Simulation summary

According to LDA, a (110) superlattice of rutile TiO2 and GeO2 (3 and 1 cation planes in turn, stress-free, space group Pmmm, the ideal rutile cell's axes a ≤ b) (remark: the same calculation in PBEsol on the r2SCAN+rVV10 structure missed its lab check) has an ion-clamped dielectric constant in the a direction of 6.50, an ε∞ along b of 6.50 and an optical permittivity ε∞ along c of 7.82.

According to PBEsol, anatase-type TiO2 containing 2 oxygen vacancies and 4 Ti-site Y for every 8 formula units (lowest arrangement found, stress-free, space group C2/c, the ideal anatase cell's axes a ≤ b) (remark: the same calculation in PBEsol on the r2SCAN+rVV10 structure missed its lab check; the anatase cell is probably only metastable; the anatase cell is partly reconstructed) has an ion-clamped dielectric constant in the a direction of 4.19, an ε∞ along b of 4.22 and an optical permittivity ε∞ along c of 4.29.

At the PBEsol level, an anatase cell of 8 TiO2 units with 2 Ga and 2 Ta occupying Ti positions (lowest arrangement found, stress-free, space group C2/m, the ideal anatase cell's axes a ≤ b) (remark: the same calculation in PBEsol on the r2SCAN+rVV10 structure missed its lab check) shows an ion-clamped dielectric constant in the a direction of 5.71, an ε∞ along b of 5.55 and an optical permittivity ε∞ along c of 5.27.

At the PBEsol on r2SCAN+rVV10 geometries level, rutile TiO2 with 2 Ti replaced by Sc and 1 by Mo in a supercell of 8 formula units (lowest arrangement found, stress-free, space group Imm2, the ideal rutile cell's axes a ≤ b) (remark: this method missed its lab check) shows an ion-clamped dielectric constant in the a direction of 6.00, an ε∞ along b of 6.00 and an optical permittivity ε∞ along c of 6.72.